Crystal, Space group, System, Method, Remark, Result
trigonal TlMoYB3, P-3m1, -, r2SCAN meta-GGA, -, formation energy per atom -0.3 eV atom⁻¹
(211)-oriented MoSi2-type AlAu2 surface, I4/mmm, -, r2SCAN meta-GGA, -, surface energy per unit area 0.9 J m-2
wurtzite GaAs, -, Zn on the Ga site (ZnGa), "the study of a defect (r2SCAN, against HSE06's band edges)", -, "defect formation energy E_f (E_F at midgap, most favorable chemical potentials) -0.24 eV"
monoclinic Hf18MgN12S15, Cm, -, r2SCAN meta-GGA, the magnetic order is undecided, maximum local moment m_max 0.15 μB; volume magnetization μ_0M 0.03 T; Fermi-level spin polarization magnitude 33 %
monoclinic PtK4O5, C2, -, r2SCAN meta-GGA, the crystal is unstable, O2 release energy -0.55 eV per molecule
orthorhombic InHg3As3Se9, I222, -, r2SCAN+rVV10, -, volume per atom 31 Å^3/atom
triclinic KNa7GdGa5Ge6O24B2H8, P1, -, r2SCAN meta-GGA, -, bulk modulus B 47 GPa
orthorhombic CoCrB8, P21212, -, r2SCAN meta-GGA, -, crystallographic density D_x 4.47 g/cm³; energy relative to the most stable decomposition products 64 meV atom⁻¹; E_coh per atom 5.90 eV atom⁻¹; D(E_F) 0.20 per eV per atom
cubic V2TeO7, P213, -, HSE06 hybrid DFT, -, calculated E_g^dir 2.46 eV; calculated band gap with SOC 2.38 eV
Mg3Nb6O11, P-3m1, -, r2SCAN+rVV10, -, bulk modulus B 201 GPa
tetragonal Pd3Fe, I4/mmm, neutral Fe vacancy defect (VFe), r2SCAN meta-GGA, -, change in total cell magnetization due to one vacancy -3.13 μB
monoclinic Y6N5, C2/m, -, r2SCAN meta-GGA, -, shear modulus of elasticity 102 GPa; tensile modulus 247 GPa
Zr10Te11, P3m1, no spin, r2SCAN meta-GGA, -, crystallographic density D_x 7.23 g/cm³; E_coh per atom 4.89 eV atom⁻¹; D(E_F) 0.398 per eV per atom
CsHf2Ti4GaSi9Te2, P-4m2, -, r2SCAN+rVV10, -, calculated bandgap 0.0 eV
Ti5TaO3, P31m, (0001) surface, r2SCAN meta-GGA, -, surface energy per unit area 1.5 J m-2
hexagonal MnZrGe, P63mc, -, r2SCAN meta-GGA, -, crystallographic density D_x 7.08 g/cm³; energy relative to the most stable decomposition products 208 meV atom⁻¹; E_coh per atom 4.77 eV atom⁻¹; D(E_F) 0.44 per eV per atom
tetragonal VZr2LaO8, I-42m, -, r2SCAN meta-GGA, -, formation energy per atom -3.4 eV atom⁻¹
La6SnTe7, R3, -, HSE06 hybrid DFT, -, calculated E_g^dir 0.71 eV
orthorhombic PtIrB, Pnma, -, r2SCAN+rVV10, -, formation energy per atom -0.1 eV atom⁻¹
(001)-oriented orthorhombic TiCu2SrS4 surface, P2221, -, r2SCAN+rVV10, -, VBM depth below vacuum (semi-local functional) 3.07 eV; EA (semi-local DFT) 1.58 eV
(120)-oriented orthorhombic Pb3O4 surface, Pbam, -, r2SCAN meta-GGA, -, surface energy per unit area 0.4 J m-2
triclinic Mn12AgSe12At, P1, -, HSE06 hybrid DFT, -, maximum local moment m_max 4.40 μB; volume magnetization μ_0M 0.00 T; E(lowest non-FM order) − E(FM) -75 meV per magnetic atom
(0001)-oriented rhombohedral Zr4Li4O3 surface, R-3m, -, r2SCAN meta-GGA, -, surface energy per unit area 0.5 J m-2
trigonal Ca9As2Se6, P-31m, -, r2SCAN meta-GGA, -, magnetization M 0.0 Bohr magnetons per atom